Mo2S7SeTa2 (space group P3m1) was studied in PBE+D3(BJ), where its mass per unit volume equals 6.459 g/cm³, its average nearest-neighbour interatomic distance equals 2.445 Å, its lattice constant a equals 3.243 Å, its c equals 24.20 Å and its mean distance d_avg of the 6 nearest atoms from the Ta site equals 2.481 Å.

GaInS2 (space group P-6m2) was studied in PBE+D3(BJ), where its mass per unit volume equals 4.323 g/cm³, its average nearest-neighbour interatomic distance equals 2.445 Å, its lattice constant a equals 3.733 Å, its c equals 15.83 Å and its mean distance d_avg of the 3 nearest atoms from the S site equals 2.445 Å.

Within GGA-PBE, B2 ClLi is found to have a mass per unit volume of 2.011 g/cm³, an average nearest-neighbour interatomic distance of 2.833 Å, a lattice constant a of 3.271 Å and a minimum Li–neighbor distance d_min of 2.833 Å. Experiment gives ClLi (Fm-3m) a density of 2.04 g/cm³.

MgCaZnO3 (space group P3m1) was studied in GGA-PBEsol, where its mass per unit volume equals 3.629 g/cm³, its average nearest-neighbour interatomic distance equals 2.001 Å, its lattice constant a equals 3.360 Å, its c equals 8.320 Å and its mean distance d_avg of the 4 nearest atoms from the Ca site equals 2.167 Å.